DFT results

Rb2Sn2SeS2 (C2/m) was studied in r2SCAN+rVV10 shifted to the HSE06 gap, where its RI at 589 nm (vibration direction 21° from a) equals 2.42, its refractive index (589 nm, 52° from c) equals 3.20 and its b-axis refractive index at 589 nm equals 3.45.

Within r2SCAN+rVV10, C30H24CuN6O10S2 (P-1) is found to have a nearest-neighbour bond length d(C–S) of 1.75 Å and a nearest-neighbour bond length d(Cu–O) of 1.96 Å.

Within r2SCAN, Sc2RuSi2 (C2/m) is found to have a Vzz(Ru) of 4.41 ×10²¹ V/m², a Ru-site field-gradient asymmetry parameter of 0.68, a modulus of the ruthenium nuclear quadrupole coupling e²Qq/h of 49.0 MHz and a highest ν_NQR(Ru) of 13.7 MHz.

Ba2FeSbSe5 (Pnma) was studied in r2SCAN+rVV10, where its bulk modulus B equals 31 GPa.

Within r2SCAN, Ag2Zn3Ga2 (C2/m) is found to have a heat of formation of 0.05 eV per atom.

Li6Fe2O7 (P-1) was studied in r2SCAN+U, where its Vzz(Fe) equals 1.90 ×10²¹ V/m² and its Fe-site field-gradient asymmetry parameter equals 0.58.

SrRh2Cu (R3m) was studied in r2SCAN, where its interband ε2 averaged over 800–2500 nm equals 25.

Cs2KCdF6 (Fm-3m) was studied in r2SCAN, where its total magnetic moment per atom equals 0.10 μ_B/atom.

HfZrSb (P4/nmm) was studied in r2SCAN, where its ρλ figure of merit along the worst transport axis equals 32.1 ×10⁻¹⁶ Ω m².

Within r2SCAN, Sr2AgSn (P4/mmm) is found to have a ratio of absorption cross-section to particle volume for a small sphere suspended in water at wavelengths of 400 to 700 nm of 29 μm²/μm³ and a ratio of absorption cross-section to particle volume for a small sphere suspended in water at wavelengths of 700 to 1350 nm of 6.6 μm²/μm³.

Within r2SCAN, Hf3Pt3As4 (I-43d) is found to have a m*_DOS (electrons) of 2.3 mₑ, an effective density of states for electrons at T = 300 K of 8.8e+19 cm⁻³, an energy difference between the first and second conduction bands of 0.00 eV, a hole eff. mass of 1.2 mₑ, a mh* (DOS) of 6.7 mₑ and a Nv at 300 K of 4.4e+20 cm⁻³.

K3Sm2AcSe6 (C2/m) was studied in r2SCAN+rVV10, where its average volume per atom equals 31.1 Å³/atom.

Within r2SCAN+rVV10, La4TcCl5 (C2/m) is found to have a DOS(EF) of 0.32 per eV per atom.

Within r2SCAN, CsRbSeO3 (P-3m1) is found to have a heat of formation of -1.60 eV per atom.

Y2AlTe (Cmcm) was studied in r2SCAN+rVV10, where its reflectance at 450 nm equals 31 %, its reflectance at 550 nm equals 38 %, its reflectance at 633 nm equals 44 % and its reflectance at 650 nm equals 45 %.

HfNbSi (Pnma) was studied in r2SCAN, where its Vzz(Hf) equals 3.56 ×10²¹ V/m², its Hf-site field-gradient asymmetry parameter equals 0.55, its modulus of the hafnium nuclear quadrupole coupling e²Qq/h equals 290 MHz, its highest ν_NQR(Hf) equals 60.2 MHz, its Vzz(Nb) equals -2.12 ×10²¹ V/m² and its Nb-site field-gradient asymmetry parameter equals 0.84.

Sr2MnRh3Ge4 (P-4m2) was studied in r2SCAN, where its total magnetic moment per atom equals 0.31 μ_B/atom.

C13H13ClN2O (P-1) was studied in r2SCAN+rVV10, where its average volume per atom equals 9.4 Å³/atom.

PdPtAgSb (F-43m) was studied in r2SCAN, where its ε2^inter(3 eV) equals 12 and its ε2^inter(5 eV) equals 6.9.

Within r2SCAN+rVV10, AgCuScSe3 (Cmcm) is found to have a nearest-neighbour bond length d(Cu–Se) of 2.39 Å, a nearest-neighbour bond length d(Sc–Se) of 2.68 Å and a nearest-neighbour bond length d(Ag–Se) of 2.84 Å.

MnSi4P4 (P1) was studied in r2SCAN, where its fractional change in magnetic moment per fractional change in volume equals 1.49 and its hydrostatic bulk modulus equals 112 GPa.

Ag3PaCl8 (C222) was studied in r2SCAN+rVV10, where its average Bader volume of Ag equals 19.8 Å^3, its average Bader volume of Pa equals 17.7 Å^3 and its average Bader volume of Cl equals 30.0 Å^3.

Ag2Bi2NpS6 (C2/m) was studied in r2SCAN+rVV10 shifted to the HSE06 gap, where its long-wavelength limit of the optical refractive index n∞ equals 3.15, its clamped-ion dielectric permittivity ε(∞) equals 9.91, its refractive index at a wavelength of 589 nm equals 3.66, its optical birefringence (λ → ∞) equals 0.440, its optical birefringence at 589 nm equals 0.761 and its direct absorption onset at α = 1 μm⁻¹ equals 1.85 eV.

AgAlTeS (I212121) was studied in r2SCAN+rVV10, where its electron band mass equals 0.24 mₑ.

Within r2SCAN, NpPd2Si2 (I4/mmm) is found to have a mean atoms-in-molecules (AIM) charge on Np of 1.56 e, a mean atoms-in-molecules (AIM) charge on Pd of -0.74 e and a mean atoms-in-molecules (AIM) charge on Si of -0.04 e.

C16H12FNO3 (P-1) was studied in r2SCAN+rVV10, where its electron effective mass me* at 7° to [110] equals 2.9 mₑ and its effective electron mass m*e (∥ [1−10]) equals 11 mₑ.

Within r2SCAN, Ca8P5Cl (I-4) is found to have an energy above the convex hull of 0.0 meV/atom, a cohesive energy of 4.01 eV per atom and a calculated density of 2.54 g/cm3.

Mg5Zn12Ga2 (C2/m) was studied in r2SCAN, where its DOS(EF) equals 0.27 per eV per atom.

Zr4InSiC2 (P-6m2) was studied in r2SCAN, where its ε2^inter(0.5 eV) equals 41, its ε2^inter(0.75 eV) equals 29, its ε2^inter(1 eV) equals 33, its ε2^inter(1.25 eV) equals 26, its ε2^inter(1.5 eV) equals 22 and its ε2^inter(2 eV) equals 17.

Within r2SCAN+U, UGeCl6 (R-3) is found to have a modulus of the chlorine nuclear quadrupole coupling e²Qq/h of 17.6 MHz and a highest ν_NQR(Cl) of 8.97 MHz.

Nd3NbO7 (Cmcm) was studied in r2SCAN, where its electron band mass equals 2.70 mₑ.

Within r2SCAN, CrBe2 Laves phase is found to have a ratio of bulk to shear moduli (K/G) of 0.73, a longitudinal acoustic velocity of 9.21 km s⁻¹, a transverse elastic wave velocity vt of 6.41 km s⁻¹, a mean acoustic wave velocity of 6.97 km s⁻¹, a Debye temperature (ΘD) of 980 K and a theoretical minimum κL of 2.7 W m-1 K-1.